Calculations on Sn3SeS5 (space group R3, #146) with optPBE-vdW yield a m_h* (harmonic average over directions) of 1.085 m_e.

With TPSS, we obtain for lead disulfide (space group I4/mcm, #140) (remark: doubtful: the gap is so narrow that the bands may be crossed or inverted) a calculated electronic band gap of 0.0 eV.

With DFT (PBEsol), we obtain for sodium lithium calcium phosphide (Na2Li2CaP2) (space group R-3m, #166) (in the Na2Li2SrP2 lattice) a lowest optical phonon frequency at Γ (imaginary shown as negative) of 114.6 cm^-1.

Calculations on TaTiSi (space group I4/mmm) with DFT (PBEsol) yield a heat of formation of -0.6 eV/atom.

With MACE-MPA-0 (machine-learned potential), we obtain for BaHfP2O8 (space group P-3m1, #164) (-1.5% equibiaxial strain in (0001)) an atomic volume of 15 Å³ per atom.

Calculations on Zr3S3SeTe2 (space group Cm, #8) with HSE06+D3(BJ) yield a calculated lowest direct bandgap of 0.978 eV.

With r2SCAN meta-GGA, we obtain for the Fe-Ru-Al compound FeRu3Al4 (space group P4/mmm, #123) an atomic volume of 13 Å³ per atom.

With HSE06 hybrid DFT, we obtain for Li2ZnCdIn2Se6 (space group P1) a heat of formation of -0.9 eV/atom.

With HSE06 hybrid DFT, we obtain for barium strontium zinc arsenide (BaSrZnAs2) (space group Cmc2_1, #36) a heat of formation of -1.1 eV/atom.

With DFT (PBEsol), we obtain for the Co-Cu-Ag-Al compound Co4CuAgAl2 (space group Cmmm, #65) (+4.5% (001) biaxial strain, out-of-plane dimension fixed) a lowest optical phonon frequency at Γ (imaginary shown as negative) of -44.54 cm^-1.

With DFT (PBEsol), we obtain for InGa3As3Sb (space group Pm, #6) an atomic volume of 26 Å³ per atom.

Calculations on Zn2STe (space group P3m1, #156) (under uniaxial strain of +3% in the [11-20] direction) with r2SCAN meta-GGA (remark: without LO-TO splitting) yield a highest phonon wavenumber at q = 0 (without LO–TO splitting) of 325 cm^-1.

With DFT (PBEsol), we obtain for MoTiCN (space group P2/m, #10) a density of states within about 0.2 eV of the Fermi energy of 0.458 states/eV per atom, a Voigt–Reuss–Hill shear modulus of 190.2 GPa, an E_Hill of 477.5 GPa, a Poisson's ratio (Hill) of 0.255, a longitudinal sound velocity v_l (polycrystalline) of 8.943 km/s and a transverse sound velocity v_t of the polycrystalline aggregate of 5.128 km/s.

Calculations on titanium copper boride (Ti2CuB2) (space group Cmmm, #65) with PET-OMAD-S (machine-learned potential) yield an incompressibility of 177 GPa.

With r2SCAN meta-GGA, we obtain for Hf2AlN MAX phase a ρ_ab (phonon-limited, 300 K) of 16.78 μΩ cm, a 300 K lattice-scattering resistivity along c of 23.69 μΩ cm, an electron-phonon coupling constant λ of 0.332 and an electronic mean free path ℓ at room temperature of 8.594 nm.

With HSE06 hybrid DFT, we obtain for Sr2Fe2OS2H2 (space group I4/mmm, #139) (in the Sr2Fe2OS2F2 lattice) a largest local spin magnetic moment μ_spin of 3.498 Bohr magnetons.